| crystal | symmetry | case | functional | result |
|---|---|---|---|---|
| Sr3AlAs3 | Cmce | Al on As's site, site 8f at 0 0.21 0.4, in the growth that favours it most | r2SCAN+rVV10 with HSE06 band edges | formation energy with Fermi level at valence band top (charge -2) 4.69 eV |
| (010)-oriented Cs2MnSnTe4 surface | Fddd, orthorhombic | top layer 2 Te, then Cs2MnSn | r2SCAN+rVV10 | theoretical gap at face 0.82 eV |
| monoclinic HfO2 | - | Y_Hf–W_Hf | HSE | transition level above valence band (+1/0) 3.05 eV; transition level below conduction band (+1/0) 2.64 eV; transition level above valence band (0/-1) 3.71 eV; transition level below conduction band (0/-1) 1.98 eV; transition level above valence band (-1/-2) 5.16 eV; transition level below conduction band (-1/-2) 0.53 eV |
| luberoite (Pt5Se4) | - | (100) facet, top layer Se, then Pt | r²SCAN | outer atoms move out from slab middle (Se) -0.17 Å |
| monoclinic SrAl2O4 | - | Mg_Al defect, site 2a at 0.29 0.66 0.81 | r2SCAN with HSE06 band edges | zero phonon line (electron capture at charge 0) 4.56 eV; relaxation energy (electron capture at charge 0) 1.10 eV; mean phonon energy (electron capture at charge 0) 61 meV; lower bound on the Huang Rhys factor (electron capture at charge 0) 17.9; classical barrier to nonradiative capture (electron capture at charge 0) 2.74 eV; emission peak if radiative (electron capture at charge 0) 3.46 eV |
| Ag2Al2Se3S | C2, monoclinic | F_Se defect, site 2a at 0 0.71 0 | HSE | transition level above valence band (+1/-1) 2.00 eV; transition level below conduction band (+1/-1) 0.50 eV |
| 4H-SiC | P6_3mc, hexagonal | Ta_i defect | DD-RSH-CAM | zero phonon line (hole capture at charge +1) 1.80 eV; relaxation energy (hole capture at charge +1) 0.32 eV; mean phonon energy (hole capture at charge +1) 90 meV; lower bound on the Huang Rhys factor (hole capture at charge +1) 3.5; classical barrier to nonradiative capture (hole capture at charge +1) 1.75 eV; emission peak if radiative (hole capture at charge +1) 1.48 eV |
| (111)-oriented RuIn3 surface | P4_2/mnm, tetragonal | top layer half a layer of In, then In | r²SCAN | outer atoms move out from slab middle (In) -0.09 Å |
| BaxSr1−xMoO4 (x = 0.9) | I4_1/a, tetragonal | random-alloy phase | HSE | theoretical band gap 5.54 eV |
| α-quartz SiO2 | P3_221, trigonal | P_Si–Mg_Si | r²SCAN | binding energy (positive if they attract) (Mg_Si(-1) + P_Si(+1) → Mg_Si–P_Si(0)) 1.89 eV; binding energy (positive if they attract) (Mg_Si(-2) + P_Si(+1) → Mg_Si–P_Si(-1)) 2.71 eV |
| (10-12)-oriented YAgTe2 surface | P3m1, trigonal | top layer AgTe, then Y, from the bulk band edges | r2SCAN+rVV10 | ionization potential 5.19 eV |
| (100)-oriented ZnNi(CN)4 surface | P4_2/mcm, tetragonal | top layer half a layer of Zn, then 2 N | r²SCAN | theoretical gap at face 3.43 eV |